First-principles data

alpha-quartz SiO2 in P3221, Sn on Si's site next to a vacancy of Si, net spin 0 μB at charge 0 and 1 μB at charge -1 by HSE06 hybrid DFT (remark: a lower electronic state was found; the same atoms are lower as another defect; one vibration describes it poorly; such values missed their lab check) => dimensionless Huang–Rhys coupling constant S for the defect relaxing in charge state 0 from its charge -1 geometry 52, effective phonon frequency ħΩ for charge state 0 in the 0/-1 configuration coordinate diagram 47 meV, dimensionless Huang–Rhys coupling constant S for the defect relaxing in charge state -1 from its charge 0 geometry 110, effective phonon frequency ħΩ for charge state -1 in the 0/-1 configuration coordinate diagram 26 meV
monoclinic zirconia, Mg atom occupying a Zr lattice site, μ_tot(q = 0) = 0 μB, μ_tot(q = -1) = 1 μB by HISS (remark: a lower electronic state was found; one charge is never the lowest (negative U); one vibration describes it poorly; such values missed their lab check) => dimensionless Huang–Rhys coupling constant S for the defect relaxing in charge state 0 from its charge -1 geometry 37, effective phonon frequency ħΩ for charge state 0 in the 0/-1 configuration coordinate diagram 100 meV, effective phonon frequency ħΩ for charge state -1 in the 0/-1 configuration coordinate diagram 39 meV
β-silicon nitride, C atom occupying a Si lattice site, μ_tot(q = -2) = 0 μB, μ_tot(q = -3) = 1 μB by HISS (remark: one charge is never the lowest (negative U); one vibration describes it poorly; such values missed their lab check) => dimensionless Huang–Rhys coupling constant S for the defect relaxing in charge state -2 from its charge -3 geometry 30, effective phonon frequency ħΩ for charge state -2 in the -2/-3 configuration coordinate diagram 63 meV, effective phonon frequency ħΩ for charge state -3 in the -2/-3 configuration coordinate diagram 57 meV, FWHM at 0 K of the luminescence from hole capture by a centre of charge -3 0.41 eV
diamond (carbon), H at an interstitial site paired with substitutional B, μ_tot(q = 0) = 0 μB, μ_tot(q = -1) = 1 μB by HISS (remark: the pair isn't bound at some charges; one vibration describes it poorly; such values missed their lab check) => dimensionless Huang–Rhys coupling constant S for the defect relaxing in charge state 0 from its charge -1 geometry 9.6, effective phonon frequency ħΩ for charge state 0 in the 0/-1 configuration coordinate diagram 177 meV, effective phonon frequency ħΩ for charge state -1 in the 0/-1 configuration coordinate diagram 142 meV
diamond-cubic Ge in Fd-3m, C on Ge's site next to P on Ge's site, net spin 0 μB at charge +1 and 1 μB at charge 0 by HISS (remark: a lower electronic state was found; the pair isn't bound at some charges; one vibration describes it poorly; such values missed their lab check) => dimensionless Huang–Rhys coupling constant S for the defect relaxing in charge state +1 from its charge 0 geometry 26, effective phonon frequency ħΩ for charge state +1 in the +1/0 configuration coordinate diagram 35 meV, effective phonon frequency ħΩ for charge state 0 in the +1/0 configuration coordinate diagram 17 meV
monoclinic hafnium oxide in P21/c, No. 14, H at an interstitial site paired with a Ba atom occupying a Hf lattice site, μ_tot(q = -2) = 1 μB, μ_tot(q = -3) = 0 μB by HISS (remark: one charge is never the lowest (negative U); one vibration describes it poorly; such values missed their lab check) => dimensionless Huang–Rhys coupling constant S for the defect relaxing in charge state -2 from its charge -3 geometry 69, effective phonon frequency ħΩ for charge state -2 in the -2/-3 configuration coordinate diagram 21 meV, dimensionless Huang–Rhys coupling constant S for the defect relaxing in charge state -3 from its charge -2 geometry 71, effective phonon frequency ħΩ for charge state -3 in the -2/-3 configuration coordinate diagram 30 meV, FWHM at 0 K of the luminescence from electron capture by a centre of charge -2 0.55 eV
4H-silicon carbide, H at an interstitial site paired with an As atom occupying a Si lattice site, quasi-cubic (k) Si site, total magnetic moment 0 μB for q = +2 and 1 μB for q = +1, metastable configuration for q = +2 by HSE06 hybrid DFT (remark: one charge is never the lowest (negative U); the pair isn't bound at some charges; one vibration describes it poorly; from an extrapolated curve; such values missed their lab check) => dimensionless Huang–Rhys coupling constant S for the defect relaxing in charge state +1 from its charge +2 geometry 18
monoclinic gallium oxide, native O interstitial paired with H at an interstitial site, μ_tot(q = +1) = 0 μB, μ_tot(q = 0) = 1 μB by DD-r2SCAN (remark: a lower electronic state was found; one charge is never the lowest (negative U); one vibration describes it poorly; from an extrapolated curve; such values missed their lab check) => dimensionless Huang–Rhys coupling constant S for the defect relaxing in charge state 0 from its charge +1 geometry 130
corundum (alumina), H at an interstitial site paired with a F atom occupying an O lattice site, N↑ − N↓ equivalent to 0 μB at q = +2 and 1 μB at q = +1, higher-lying local minimum at q = +2 by HSE06 hybrid DFT (remark: one charge is never the lowest (negative U); the pair isn't bound at some charges; one vibration describes it poorly; from an extrapolated curve; such values missed their lab check) => dimensionless Huang–Rhys coupling constant S for the defect relaxing in charge state +1 from its charge +2 geometry 61
wurtzite beryllium oxide, F atom occupying an O lattice site, N↑ − N↓ equivalent to 1 μB at q = -2 and 0 μB at q = -3, higher-lying local minimum at q = -2 by HSE06 hybrid DFT (remark: it has rearranged away from the named sites; one charge is never the lowest (negative U); one vibration describes it poorly; such values missed their lab check) => dimensionless Huang–Rhys coupling constant S for the defect relaxing in charge state -2 from its charge -3 geometry 43, effective phonon frequency ħΩ for charge state -2 in the -2/-3 configuration coordinate diagram 48 meV, dimensionless Huang–Rhys coupling constant S for the defect relaxing in charge state -3 from its charge -2 geometry 37, effective phonon frequency ħΩ for charge state -3 in the -2/-3 configuration coordinate diagram 48 meV, FWHM at 0 K of the luminescence from hole capture by a centre of charge -3 0.64 eV